Computed values

C17H14NOP (P-1) was studied in r2SCAN+rVV10, where its hole mass (at 10° from a) equals 2.9 m_e and its hole mass (at 2° from b) equals 11 m_e.

Within DFT-r2SCAN, orthorhombic Na2LaInF8 (No. 47) is found to have a hole mass (along b) of 1.9 m_e, a hole mass (along a) of 7.2 m_e and a hole mass (along c) of 18 m_e.

Within r2SCAN+rVV10, trigonal SrCa2Te3 (No. 164) is found to have a hole mass (in the ab plane) of 0.64 m_e and a hole mass (along c) of 0.57 m_e.

FeBr3 (P1) was studied in r2SCAN+U+rVV10, where its hole mass (along a) equals 0.93 m_e and its hole mass (at 23° from [110]) equals 14 m_e.

Within r2SCAN+rVV10, triclinic ordered K0.5Li0.5NpBr4 (No. 2) is found to have a hole mass (at 7° from c) of 2.2 m_e, a hole mass (at 21° from the normal to the ac plane) of 10 m_e and a hole mass (at 19° from a) of 39 m_e.

Within DFT-r2SCAN, monoclinic Mg2Sn3O8 (No. 12) is found to have a hole mass (along [101]) of 1.1 m_e, a hole mass (along b) of 7.9 m_e and a hole mass (at 20° from c) of 34 m_e.

triclinic C24H34O14 (No. 2) was studied in r2SCAN+rVV10, where its hole mass (at 11° from [111]) equals 17 m_e and its hole mass (at 13° from [1−11]) equals 43 m_e.

Within DFT-r2SCAN, BaGe7P12 (R-3) is found to have a hole mass (in the ab plane) of 0.57 m_e and a hole mass (along c) of 0.54 m_e.

Within r2SCAN+rVV10, rhombohedral KNpTe2 (No. 166) is found to have a hole mass (in the ab plane) of 0.55 m_e and a hole mass (along c) of 1.2 m_e.

Within DFT-r2SCAN, orthorhombic Ba2Y2CuPtO8 (No. 62) is found to have a hole mass (along b) of 3.0 m_e.

orthorhombic Gd2TiO5 (No. 62) was studied in DFT-r2SCAN, where its hole mass (along b) equals 1.7 m_e and its hole mass (along c) equals 2.0 m_e.

triclinic TlFeCl5 (No. 2) was studied in r2SCAN+U+rVV10, where its hole mass (at 15° from [1−10]) equals 2.1 m_e, its hole mass (at 20° from the normal to the bc plane) equals 3.4 m_e and its hole mass (at 6° from c) equals 17 m_e.

Within r2SCAN+rVV10, tetragonal Ba2US6 (No. 137) is found to have a hole mass (in the ab plane) of 1.9 m_e.

Within r2SCAN+rVV10, Ra2AmS6 (P42/nmc) is found to have a hole mass (in the ab plane) of 0.82 m_e.

Within DFT-r2SCAN, rhombohedral Na3Sc3HfO8 (No. 166) is found to have a hole mass (in the ab plane) of 3.0 m_e and a hole mass (along c) of 4.3 m_e.

Within r2SCAN+U, rhombohedral CoGe(BO3)2 (No. 148) is found to have a hole mass (in the ab plane) of 7.8 m_e and a hole mass (along c) of 29 m_e.

Within DFT-r2SCAN, K2NaNbO4 (I-4) is found to have a hole mass (in the ab plane) of 14 m_e and a hole mass (along c) of 32 m_e.

Within r2SCAN+rVV10, triclinic HgPSeS2 (No. 2) is found to have a hole mass (at 18° from a) of 0.56 m_e, a hole mass (at 22° from [01−1]) of 1.2 m_e and a hole mass (at 14° from the normal to the ac plane) of 2.2 m_e.

kasolite (PbUSiO6·H2O) was studied in DFT-r2SCAN, where its hole mass (at 16° from [101]) equals 2.0 m_e, its hole mass (along b) equals 3.1 m_e and its hole mass (at 21° from [10−1]) equals 20 m_e.

Within r2SCAN+rVV10, monoclinic C9H21AuBr5P (No. 9) is found to have a hole mass (at 14° from c) of 7.1 m_e, a hole mass (at 14° from the normal to the bc plane) of 15 m_e and a hole mass (along b) of 21 m_e.

Within r2SCAN+U+rVV10, trigonal (NH4)2MoF6 (No. 164) is found to have a hole mass (in the ab plane) of 13 m_e and a hole mass (along c) of 12 m_e.

Within DFT-r2SCAN, rhombohedral Rb2CeTe3O12 (No. 166) is found to have a hole mass (in the ab plane) of 3.8 m_e and a hole mass (along c) of 1.3 m_e.

Within r2SCAN+rVV10, orthorhombic TaIrS4 (No. 31) is found to have a hole mass (along b) of 1.2 m_e, a hole mass (along a) of 1.4 m_e and a hole mass (along c) of 4.6 m_e.

Li2Nb4O11 (C2/m) was studied in r2SCAN+rVV10, where its hole mass (along b) equals 2.5 m_e.